First-principles data

A neutral vacancy on the vanadium sublattice (v_V) (site 1 of 3) in Nb1 O8 V3 (space group Pm) (24-atom host supercell, chemical potentials taken from the elemental phases) was studied in HSE06 (remark: doubtful: it includes the strain energy of another functional's geometry), where its formation energy E_f equals 5.30 eV. Within HSE06, a neutral Al-on-As antisite (site 2 of 2) in Al4PAs3 (space group I-42m) (64-atom cell, from the pure elements) (remark: doubtful: it includes the strain energy of another functional's geometry) is found to have a formation energy E_f of 4.22 eV. Within HSE06, a neutral vacancy on the titanium sublattice (V_Ti) in Mg1 Pd4 Ti2 Zn1 (space group R-3m) (32-atom host supercell, chemical potentials taken from the elemental phases) (remark: doubtful: it includes the strain energy of another functional's geometry) is found to have a formation energy E_f of 1.80 eV. A neutral vacancy on the antimony sublattice (V_Sb) in As1 La2 Sb1 (space group P6_3/mmc) (32-atom host supercell, chemical potentials taken from the elemental phases) was studied in r2SCAN+D3(BJ)-ATM, where its formation energy E_f equals 3.30 eV. Within PET-MAD-S 1.6 (machine-learned potential), a neutral vacancy on the magnesium sublattice (V_Mg) (next to 4 In and 4 Mg) in Ca3 In8 Mg3 (space group C2/m) (28-atom host supercell, chemical potentials taken from the elemental phases) is found to have a formation energy E_f of 0.81 eV. Within PBEsol, a neutral vacancy on the cobalt sublattice (V_Co) in Au1 Co2 S4 (space group I4_1/amd) (28-atom host supercell, chemical potentials taken from the elemental phases) is found to have a formation energy E_f of 3.18 eV. Within SCAN+rVV10, a neutral vacancy on the nitrogen sublattice (V_N) in α-Y2NCl3 (24-atom host supercell, chemical potentials taken from the elemental phases) (remark: doubtful: it includes the strain energy of another functional's geometry) is found to have a formation energy E_f of 5.18 eV. A neutral vacancy on the tellurium sublattice (V_Te) (site 3 of 4) in Cd4 Se1 Te4 Zn1 (space group Cm) (30-atom host supercell, chemical potentials taken from the elemental phases) was studied in PBEsol, where its formation energy E_f equals 2.53 eV. A neutral vacancy on the tin sublattice (V_Sn) (next to 3 Ge and 1 Sn) in Ge1 Si8 Sn3 (space group P3m1) (48-atom host supercell, chemical potentials taken from the elemental phases) was studied in PET-OMat-S (machine-learned potential), where its formation energy E_f equals 1.15 eV. A neutral vacancy on the copper sublattice (V_Cu) (16-fold site) in Cu5 La1 (space group F-43m) (La-rich environment, 24 atoms per supercell) was studied in r²SCAN, where its formation energy E_f equals 0.65 eV. A neutral vacancy on the germanium sublattice (V_Ge) (site 2 of 2) in Ge5 N8 Zr1 (space group I-4) (28-atom host supercell, chemical potentials taken from the elemental phases) was studied in PET-OMat-S (machine-learned potential) (remark: doubtful: the cell, or its vacuum, may be too small for this result), where its formation energy E_f equals 5.89 eV. A neutral vacancy on the silver sublattice (V_Ag) in Ag6 Ba2 Sr1 (space group P-31m) (27-atom host supercell, chemical potentials taken from the elemental phases) was studied in r2SCAN+SOC (remark: doubtful: it includes the strain energy of another functional's geometry), where its formation energy E_f equals 0.65 eV. A neutral C interstitial in MgSc2Ge2 (space group P4/mbm) (30-atom cell, from the pure elements) was studied in r2SCAN+SOC (remark: doubtful: it includes the strain energy of another functional's geometry), where its formation energy E_f equals 0.10 eV. A neutral vacancy on the germanium sublattice (V_Ge) in Ge1 Mn3 Nb2 (space group R-3m) (24-atom host supercell, chemical potentials taken from the elemental phases) was studied in PET-OMat-S (machine-learned potential), where its formation energy E_f equals 3.51 eV. A neutral native lithium interstitial (Li_i) in Bi2 Cd1 Li2 Mg1 (space group P-4m2) (24-atom host supercell, chemical potentials taken from the elemental phases) was studied in PET-MAD-S 1.6 (machine-learned potential), where its formation energy E_f equals -0.20 eV. A neutral vacancy on the antimony sublattice (V_Sb) (site 1 of 3) in Cu11 Sb3 (space group Pm) (Cu-rich environment, 28 atoms per supercell) was studied in r2SCAN+SOC (remark: doubtful: it includes the strain energy of another functional's geometry), where its formation energy E_f equals 1.59 eV. A neutral vacancy on the silver sublattice (V_Ag) in Ag1 La2 Y1 (space group C2/m) (32-atom host supercell, chemical potentials taken from the elemental phases) was studied in HSE06 (remark: doubtful: it includes the strain energy of another functional's geometry), where its formation energy E_f equals 1.19 eV. Within r²SCAN, a neutral sulfur-on-selenium antisite (S_Se) (site 1 of 3) in Ge2 S1 Se1 (space group P3m1) (48-atom host supercell, chemical potentials taken from the elemental phases) (remark: doubtful: it includes the strain energy of another functional's geometry) is found to have a formation energy E_f of -0.12 eV. Within PBEsol, a neutral vacancy on the phosphorus sublattice (V_P) in Ba1 P1 Pd1 (space group P-6m2) (24-atom host supercell, chemical potentials taken from the elemental phases) (remark: doubtful) is found to have a formation energy E_f of 2.41 eV. Within r²SCAN, a neutral silicon-on-cobalt antisite (Si_Co) in Co4 Hf2 Si4 Zr1 (space group Immm) (33-atom host supercell, chemical potentials taken from the elemental phases) is found to have a formation energy E_f of 0.38 eV. A neutral vacancy on the fluorine sublattice (V_F) (next to 1 Cu and 1 Ni) in Cu1 F6 Ni1 Tl2 (space group P4/mmm) (30-atom host supercell, chemical potentials taken from the elemental phases) was studied in PBEsol (remark: not the ground state; doubtful), where its formation energy E_f equals 2.97 eV. Within HSE06, a neutral vanadium-on-manganese antisite in In1 Mn1 V6 (space group Pm-3) (32-atom host supercell, chemical potentials taken from the elemental phases) (remark: doubtful: it includes the strain energy of another functional's geometry) is found to have a formation energy E_f of -1.77 eV. Neutral boron in an interstitial position (B_i) in Ge6 Os7 Yb4 (space group Im-3m) (34-atom host supercell, chemical potentials taken from the elemental phases) was studied in HSE06 (remark: doubtful: it includes the strain energy of another functional's geometry), where its formation energy E_f equals 0.68 eV. A neutral Sb vacancy (site 1 of 2) in VSb2Se4 (space group C2/m) (28-atom cell, from the pure elements) was studied in rVV10 (remark: doubtful: it relaxed to a cell whose proportions differ from the given one's by over 8%), where its formation energy E_f equals -0.16 eV.